Formula; System; Theory; Remark; Minimum Ni–Al bond length [angstrom]; Longest Ni-Al bond distance [angstrom]; Shortest Ni-Ni bond distance [angstrom]; Maximum bond distance r_max(Ni–Ni) [angstrom]; Bond length between surface Ni and adsorbate Cl [angstrom]
clean (110)-oriented NiAl surface; "surface Ni atom (bonded to 6 Al and 4 Ni, and to Cl of the adsorbate; 0.2 Å below the adsorbate-free surface's top heavy atom; one of 2 alike) beside reacted MoOCl4 (split into Cl3MoO (on Al and Ni) and Cl (on Al and Ni)), coverage 1.08 per nm²"; r2SCAN+rVV10; other products may be lower; 2.34; 2.64; 2.68; 3.03; 2.43